DFT results

When Ga2Pd2HfMg in #164 is calculated with r2SCAN meta-GGA, the nearest-neighbour Pd–Ga distance is 2.53 Å, the nearest-neighbour Hf–Pd distance is 2.93 Å and the nearest-neighbour Mg–Ga distance is 2.96 Å.

We ran r2SCAN meta-GGA on RuCo2Cr in #123 and found that its distance between nearest cobalt atoms is 2.55 Å and its nearest-neighbour Cr–Ru distance is 2.55 Å.

We ran r²SCAN+rVV10 on ordered CsK0.5Li0.5Se in #72 and found that its nearest-neighbour Li–Se distance is 2.76 Å, its nearest-neighbour K–Se distance is 3.16 Å and its nearest-neighbour Cs–Se distance is 3.51 Å.

When Pt2ZnK2O6 in #12 is calculated with r2SCAN meta-GGA, the nearest-neighbour Pt–O distance is 2.04 Å, the nearest-neighbour Zn–O distance is 2.11 Å and the nearest-neighbour K–O distance is 2.68 Å.

We ran r2SCAN meta-GGA on SnNiY2 in #11 and found that its nearest-neighbour Ni–Sn distance is 2.76 Å and its nearest-neighbour Y–Ni distance is 2.86 Å.

We ran r2SCAN meta-GGA on Zr2IrGa in P21/m and found that its nearest-neighbour Ir–Ga distance is 2.71 Å and its nearest-neighbour Zr–Ir distance is 2.75 Å.

We ran r2SCAN meta-GGA on Cu2LaRbAs2 in #164 and found that its nearest-neighbour Cu–As distance is 2.45 Å, its nearest-neighbour La–As distance is 3.14 Å and its nearest-neighbour Rb–Cu distance is 3.60 Å.

We ran r2SCAN meta-GGA on Cu3Pd12Rh in #123 and found that its nearest-neighbour Pd–Cu distance is 2.71 Å, its distance between nearest palladium atoms is 2.71 Å and its nearest-neighbour Rh–Pd distance is 2.73 Å.

We ran r²SCAN+rVV10 on CuCeK2Cl8 in #2 and found that its nearest-neighbour Cu–Cl distance is 2.21 Å, its nearest-neighbour Ce–Cl distance is 2.59 Å and its nearest-neighbour K–Cl distance is 3.05 Å.

When AuFe2TlI8 in #12 is calculated with r²SCAN+U+rVV10, the nearest-neighbour Fe–I distance is 2.54 Å, the nearest-neighbour Au–I distance is 2.73 Å and the nearest-neighbour Tl–I distance is 3.41 Å.

When Al2Pt5La in #71 is calculated with r2SCAN meta-GGA, the nearest-neighbour Pt–Al distance is 2.41 Å and the nearest-neighbour La–Pt distance is 3.26 Å.

We ran r2SCAN meta-GGA on Au4MnHf in #123 and found that its distance between nearest gold atoms is 2.79 Å, its nearest-neighbour Mn–Au distance is 2.83 Å and its nearest-neighbour Hf–Au distance is 2.87 Å.

We ran r2SCAN meta-GGA on Sn4GeS5 in I4 and found that its nearest-neighbour Ge–S distance is 2.46 Å and its nearest-neighbour Sn–S distance is 2.70 Å.

We ran r2SCAN meta-GGA on YSrBaSbO6 in #216 and found that its nearest-neighbour Sb–O distance is 1.98 Å, its nearest-neighbour Y–O distance is 2.21 Å, its nearest-neighbour Ba–O distance is 2.96 Å and its nearest-neighbour Sr–O distance is 2.96 Å.

When RuBa2Li2O6 in #12 is calculated with r2SCAN meta-GGA, the nearest-neighbour Li–O distance is 1.82 Å, the nearest-neighbour Ru–O distance is 1.91 Å and the nearest-neighbour Ba–O distance is 2.82 Å.

When SnAg4Ba in #216 is calculated with r2SCAN meta-GGA, the distance between nearest silver atoms is 2.88 Å, the nearest-neighbour Ag–Sn distance is 3.38 Å and the nearest-neighbour Ba–Ag distance is 3.39 Å.

When TaV2Sb in P42/mmc is calculated with r2SCAN meta-GGA, the distance between nearest vanadium atoms is 2.43 Å, the distance between nearest tantalum atoms is 2.59 Å and the nearest-neighbour V–Sb distance is 2.81 Å.

When Sn3PtLa4 in #25 is calculated with r2SCAN meta-GGA, the nearest-neighbour Pt–Sn distance is 2.99 Å, the nearest-neighbour La–Pt distance is 3.02 Å, the distance between nearest tin atoms is 3.03 Å and the nearest-neighbour La–Sn distance is 3.27 Å.

When double perovskite BiYSr2O6 is calculated with r2SCAN meta-GGA, the nearest-neighbour Bi–O distance is 2.10 Å, the nearest-neighbour Y–O distance is 2.24 Å and the nearest-neighbour Sr–O distance is 2.52 Å.

When AlTlF4 in #140 is calculated with r2SCAN meta-GGA, the nearest-neighbour Al–F distance is 1.77 Å and the nearest-neighbour Tl–F distance is 2.91 Å.

When Ni15MnV4 in #123 is calculated with r2SCAN meta-GGA, the nearest-neighbour V–Ni distance is 2.42 Å, the distance between nearest nickel atoms is 2.46 Å and the nearest-neighbour Mn–Ni distance is 2.50 Å.

We ran r2SCAN meta-GGA on GaPd2Hf2Sb in #122 and found that its nearest-neighbour Hf–Pd distance is 2.64 Å, its nearest-neighbour Pd–Ga distance is 2.69 Å and its nearest-neighbour Pd–Sb distance is 2.71 Å.

We ran r2SCAN meta-GGA on GaInAu3Ag in #11 and found that its nearest-neighbour Au–Ga distance is 2.62 Å, its nearest-neighbour Au–In distance is 2.82 Å and its nearest-neighbour Ag–Ga distance is 2.83 Å.

We ran r2SCAN meta-GGA on CuRh2CaB in #123 and found that its nearest-neighbour Cu–B distance is 2.02 Å, its nearest-neighbour Rh–B distance is 2.09 Å and its nearest-neighbour Ca–Rh distance is 2.91 Å.